Relaxed structures from a DFT study of the reaction Al(CH3)2* → AlCH3* + CH3* (decomposition of an adsorbed fragment; the group's CH3 moves to a surface In atom that is bonded to its site, and its Al atom bonds to a surface P atom that is two bonds from its site) at two bonded surface atoms (In-CH3 and P-Al(CH3)2) on otherwise clean InP(110)

They can include metastable forms and reference structures, such as a clean host or a free molecule. Learned potentials proposed many of the starting structures, and made any amorphous part.

A slab (AlC3H21In30P30), relaxed in r2SCAN+rVV10 with the first 24 atoms held:
85
Lattice="12.4857 0 0 0 11.7716 0 0 0 27.5" pbc="T T F"
H 0 1.01 6
H 4.162 1.01 6
H 8.324 1.01 6
H 0 6.896 6
H 4.162 6.896 6
H 8.324 6.896 6
H 2.081 3.589 6.261
H 6.243 3.589 6.261
H 10.405 3.589 6.261
H 2.081 9.475 6.261
H 6.243 9.475 6.261
H 10.405 9.475 6.261
In 0 0 7.429
In 4.162 0 7.429
In 8.324 0 7.429
P 2.081 4.414 7.429
P 6.243 4.414 7.429
P 10.405 4.414 7.429
In 0 5.886 7.429
In 4.162 5.886 7.429
In 8.324 5.886 7.429
P 2.081 10.3 7.429
P 6.243 10.3 7.429
P 10.405 10.3 7.429
P -0.001 1.389 9.536
P 4.162 1.387 9.534
P 8.322 1.396 9.527
In 2.083 2.859 9.467
In 6.24 2.867 9.479
In 10.404 2.865 9.478
P 0 7.283 9.528
P 4.162 7.264 9.544
P 8.323 7.273 9.536
In 2.092 8.749 9.479
In 6.238 8.745 9.476
In 10.399 8.751 9.477
P 2.083 4.321 11.563
P 6.242 4.303 11.59
P 10.398 4.305 11.595
In 4.177 5.795 11.619
In 8.314 5.792 11.591
In 12.475 5.785 11.564
P 2.082 10.183 11.599
P 6.253 10.188 11.588
P 10.393 10.198 11.586
In 0 11.664 11.578
In 4.169 11.661 11.575
In 8.318 11.69 11.578
In 2.116 2.822 13.636
P 12.48 7.307 13.629
P 0.002 1.393 13.667
P 4.186 1.369 13.664
P 8.294 1.414 13.657
In 10.393 2.852 13.732
P 4.179 7.236 13.698
P 8.309 7.262 13.689
In 2.13 8.73 13.745
In 6.217 8.751 13.736
In 10.377 8.752 13.725
In 6.211 2.928 13.773
In 12.34 5.461 15.3
In 12.477 11.239 15.29
In 8.313 11.29 15.304
In 8.286 5.365 15.36
In 4.161 11.276 15.369
P 2.117 4.402 15.659
In 4.349 5.862 15.858
P 6.225 4.136 15.996
P 10.382 4.115 15.987
P 2.068 10.016 15.962
P 6.253 10.031 15.971
P 10.388 10.03 15.953
H 4.196 1.793 16.867
H 2.977 0.702 17.621
Al 2.104 3.087 17.566
C 3.464 1.684 17.675
C 4.052 6.986 17.692
H 3.071 7.461 17.68
H 4.818 7.756 17.778
H 4.126 6.311 18.547
H 4.015 1.705 18.62
H 12.305 3.517 18.623
C 0.848 3.476 18.994
H 1.062 4.462 19.42
H 0.888 2.75 19.808

A slab (AlC3H21In30P30), relaxed in r2SCAN+rVV10 with the first 24 atoms held:
85
Lattice="12.4857 0 0 0 11.7716 0 0 0 27.5" pbc="T T F"
H 0 1.01 6
H 4.162 1.01 6
H 8.324 1.01 6
H 0 6.896 6
H 4.162 6.896 6
H 8.324 6.896 6
H 2.081 3.589 6.261
H 6.243 3.589 6.261
H 10.405 3.589 6.261
H 2.081 9.475 6.261
H 6.243 9.475 6.261
H 10.405 9.475 6.261
In 0 0 7.429
In 4.162 0 7.429
In 8.324 0 7.429
P 2.081 4.414 7.429
P 6.243 4.414 7.429
P 10.405 4.414 7.429
In 0 5.886 7.429
In 4.162 5.886 7.429
In 8.324 5.886 7.429
P 2.081 10.3 7.429
P 6.243 10.3 7.429
P 10.405 10.3 7.429
In 10.398 2.842 9.446
P 4.178 1.382 9.534
P 8.312 1.377 9.536
In 2.088 2.841 9.451
In 6.245 2.87 9.478
P 0.003 7.288 9.521
P 8.32 7.282 9.542
In 2.086 8.752 9.481
In 6.233 8.752 9.483
In 10.407 8.753 9.482
P -0.001 1.372 9.564
P 4.162 7.268 9.55
P 2.086 4.346 11.502
P 10.408 4.355 11.488
P 6.242 4.304 11.59
In 0.011 5.816 11.584
In 4.18 5.809 11.637
In 8.304 5.8 11.602
P 6.242 10.123 11.646
P 2.11 10.193 11.605
P 10.375 10.187 11.61
In 0 11.63 11.61
In 4.194 11.662 11.58
In 8.288 11.658 11.584
P 4.14 1.411 13.64
P 8.309 1.417 13.638
In 10.385 2.893 13.55
In 2.106 2.955 13.612
P 0.029 7.34 13.589
In 6.206 2.893 13.745
In 2.156 8.722 13.737
In 10.396 8.717 13.744
P 0.007 1.427 13.76
P 4.145 7.118 13.803
P 8.341 7.168 13.771
In 6.204 8.633 13.807
In 4.169 11.293 15.3
In 8.315 11.284 15.279
In 8.242 5.237 15.447
In 12.481 11.185 15.351
P 10.601 4.257 15.705
In 0.048 6.017 15.729
P 1.888 4.18 15.802
P 6.193 3.982 16.045
In 4.215 5.637 15.98
P 2.117 10.021 15.959
P 6.244 10.049 15.957
P 10.362 10.009 15.958
Al 12.478 2.802 16.15
H 11.475 0.875 17.617
C 12.379 1.49 17.602
C 12.394 7.058 17.626
H 0.547 7.941 17.622
H 0.772 0.844 17.704
C 3.883 6.867 17.73
H 2.886 7.301 17.685
H 4.623 7.67 17.749
H 11.361 7.365 17.788
H 0.223 6.385 18.423
H 12.348 2.096 18.517
H 3.98 6.253 18.625

A slab (AlC3H21In30P30), relaxed in r2SCAN+rVV10 with the first 24 atoms held:
85
Lattice="12.4857 0 0 0 11.7716 0 0 0 27.5" pbc="T T F"
H 0 1.01 6
H 4.162 1.01 6
H 8.324 1.01 6
H 0 6.896 6
H 4.162 6.896 6
H 8.324 6.896 6
H 2.081 3.589 6.261
H 6.243 3.589 6.261
H 10.405 3.589 6.261
H 2.081 9.475 6.261
H 6.243 9.475 6.261
H 10.405 9.475 6.261
In 0 0 7.429
In 4.162 0 7.429
In 8.324 0 7.429
P 2.081 4.414 7.429
P 6.243 4.414 7.429
P 10.405 4.414 7.429
In 0 5.886 7.429
In 4.162 5.886 7.429
In 8.324 5.886 7.429
P 2.081 10.3 7.429
P 6.243 10.3 7.429
P 10.405 10.3 7.429
In 10.399 2.84 9.444
P 4.177 1.382 9.533
P 8.312 1.378 9.536
In 2.087 2.843 9.453
In 6.245 2.87 9.477
P 0.001 7.288 9.52
P 4.162 7.27 9.548
P 8.319 7.282 9.541
In 2.086 8.752 9.48
In 6.233 8.753 9.483
In 10.406 8.753 9.48
P 0 1.37 9.563
P 2.086 4.348 11.502
P 10.406 4.355 11.487
P 6.241 4.308 11.587
In 0.008 5.816 11.582
In 4.179 5.812 11.635
In 8.304 5.803 11.602
P 6.241 10.125 11.645
P 2.11 10.194 11.601
P 10.375 10.184 11.608
In 12.484 11.628 11.608
In 4.193 11.664 11.579
In 8.291 11.658 11.583
In 10.388 2.895 13.549
P 4.139 1.412 13.638
P 8.309 1.421 13.634
In 2.102 2.952 13.609
P 0.029 7.341 13.587
P 0.004 1.427 13.745
In 6.206 2.894 13.738
In 2.154 8.726 13.733
In 10.397 8.72 13.746
P 4.142 7.119 13.801
P 8.34 7.171 13.772
In 6.202 8.635 13.806
In 4.168 11.297 15.299
In 8.31 11.289 15.276
In 8.238 5.241 15.446
In 12.476 11.203 15.351
P 10.603 4.264 15.703
In 0.058 6.022 15.728
P 1.89 4.176 15.805
P 6.194 3.976 16.04
In 4.222 5.633 15.974
P 2.111 10.033 15.951
P 10.361 10.02 15.955
P 6.242 10.051 15.955
Al 12.472 2.816 16.161
H 3.104 7.57 17.537
H 11.458 0.894 17.634
C 12.372 1.494 17.604
C 12.426 7.078 17.616
H 0.756 0.836 17.702
C 3.921 6.873 17.72
H 11.437 7.525 17.715
H 0.693 7.866 17.65
H 4.833 7.437 17.914
H 0.112 6.374 18.431
H 12.362 2.106 18.515
H 3.686 6.242 18.577

A slab (AlC3H21In30P30), relaxed in r2SCAN+rVV10 with the first 24 atoms held:
85
Lattice="12.4857 0 0 0 11.7716 0 0 0 27.5" pbc="T T F"
H 0 1.01 6
H 4.162 1.01 6
H 8.324 1.01 6
H 0 6.896 6
H 4.162 6.896 6
H 8.324 6.896 6
H 2.081 3.589 6.261
H 6.243 3.589 6.261
H 10.405 3.589 6.261
H 2.081 9.475 6.261
H 6.243 9.475 6.261
H 10.405 9.475 6.261
In 0 0 7.429
In 4.162 0 7.429
In 8.324 0 7.429
P 2.081 4.414 7.429
P 6.243 4.414 7.429
P 10.405 4.414 7.429
In 0 5.886 7.429
In 4.162 5.886 7.429
In 8.324 5.886 7.429
P 2.081 10.3 7.429
P 6.243 10.3 7.429
P 10.405 10.3 7.429
In 2.081 2.837 9.442
P 8.334 1.381 9.536
P 12.478 1.377 9.54
In 6.252 2.855 9.472
In 10.404 2.862 9.463
P 4.167 7.279 9.529
P 12.48 7.292 9.527
In 2.089 8.748 9.474
In 6.248 8.751 9.478
In 10.384 8.754 9.483
P 4.168 1.373 9.561
P 8.319 7.265 9.552
P 2.089 4.348 11.491
P 6.261 4.337 11.545
P 10.393 4.339 11.542
In 4.185 5.807 11.596
In 12.478 5.801 11.568
P 10.396 10.134 11.64
P 2.057 10.175 11.602
P 6.262 10.189 11.602
In 4.155 11.626 11.602
In 12.454 11.646 11.583
In 8.341 11.662 11.582
In 8.324 5.852 11.678
In 2.07 2.88 13.547
In 10.375 2.875 13.621
P 4.218 7.295 13.627
P 4.175 1.411 13.738
P 8.3 1.409 13.654
P 12.474 1.407 13.652
In 6.267 2.973 13.687
P 0.014 7.214 13.706
In 2.112 8.698 13.727
In 6.35 8.694 13.717
In 10.319 8.63 13.788
P 8.312 7.082 13.881
In 4.162 11.18 15.342
In 12.476 11.243 15.263
In 8.326 11.273 15.292
In 0.021 5.309 15.353
P 2.255 4.234 15.729
P 10.265 4.297 15.769
In 4.242 5.943 15.768
P 5.998 4.036 15.949
P 2.047 9.991 15.938
P 6.278 10.005 15.948
P 10.401 10.035 15.954
Al 4.083 2.715 16.178
In 8.095 6.079 16.549
H 11.499 2.433 16.872
H 9.737 2.275 17.034
C 10.571 2.98 17.053
H 2.895 0.854 17.615
C 3.844 1.395 17.613
C 4.118 7.045 17.632
H 3.207 7.644 17.643
H 4.98 7.706 17.727
H 4.662 0.683 17.768
H 10.616 3.431 18.045
H 3.843 2.028 18.511
H 4.107 6.338 18.462
